First-principles data

Q: What does r2SCAN+rVV10 give for lone silver atom on a free-standing one-layer 1T-TiS$_2$ membrane with two S vacancies, one in each face and as near each other as possible (saddle-point geometry for through-sheet diffusion) (remark: the spin state depends on the k-mesh)?
A: The Hirshfeld moment of Ag is 0.04 μB and the net spin moment is 3 μB.